First-principles data

Sc3Bi2LaO9 in Cm
functional: DFT (PBEsol)
CBM effective mass: 0.92 mₑ

Na5AsO4Te in P4/nmm
functional: TASK
CBM effective mass: 0.44 mₑ

Al2S2Te in I4_1md
functional: MS0
CBM effective mass: 0.54 mₑ

Be2CdSeS2 in Cc
functional: MS0
CBM effective mass: 0.44 mₑ

GaInCdGeN4 in I-4
functional: DFT (PBEsol)
CBM effective mass: 0.08 mₑ

Cs2PdTe2 in Immm
functional: DFT-LDA
CBM effective mass: 0.57 mₑ

Bi2RbCsO5 in P1
functional: PBEsol+D3(BJ)
remark: doubtful
CBM effective mass: 1.44 mₑ

CaPb3Ge2O8 in C2
functional: DFT (PBEsol)
CBM effective mass: 1.26 mₑ

LiRbH2Br2Cl2 in C2
functional: hybrid DFT (HSE06)
CBM effective mass: 0.44 mₑ

AlAuS2 in P2/c
functional: r²SCAN+rVV10
CBM effective mass: 0.29 mₑ

In3Al2LiS4Se4 in P-4
functional: DFT (PBEsol)
CBM effective mass: 0.19 mₑ

SrBa2S3 in P-3m1
functional: AM05
CBM effective mass: 0.41 mₑ

strontium metaniobate in C2/m
functional: LAK
CBM effective mass: 1.18 mₑ

GaIn4AlSe6 in Cm
functional: r²SCAN+D3(BJ)
CBM effective mass: 0.14 mₑ

Cd4ZnBeTe6 in Cm
functional: hybrid DFT (HSE06)
CBM effective mass: 0.12 mₑ

CaSr3O12 in C2
functional: DFT (r2SCAN)
CBM effective mass: 1.40 mₑ